HfZr3Si4S4 (I4mm), As-on-Si substitution, dopant: As, 25%; DFT-r2SCAN; unit cell dimension a: 5.078 Å; unit-cell parameter c: 16.01 Å; average nearest-neighbor distance at the 8-coordinate dopant site: 2.677 Å; relative change in mean atomic volume: 1.359 %
hafnium selenide (HfSe2), Sb-on-Se substitution in a sheet, in-plane biaxial strain ε = -0.8%, substitution fraction 1/24; DFT-PBEsol; unit cell dimension a: 3.678 Å; separation of the outermost nuclei along the surface normal: 3.530 Å; average nearest-neighbor distance at the 3-coordinate dopant site: 2.878 Å; relative change in area per atom: 0.000 %